When an O atom (bonded to 1 Ga and 2 Zn; 3.02 Å from the defect) at an O vacancy holding one H (charge +1; as H on metal; the missing O was bonded to 3 Ga; nearest metals Ga at 1.6 Å, Ga at 2.1 Å, Ga at 2.7 Å, Ga at 2.8 Å and In at 3.3 Å) in amorphous InGaZnO4 (cooled at 3 K/ps) is calculated with LAK on r²SCAN geometries (remark: such values missed their lab check; a learned potential made the glass; includes a lasting rearrangement of the glass), the ¹⁷O quadrupole coupling C_Q (eQV_zz/h) is 2.98 MHz.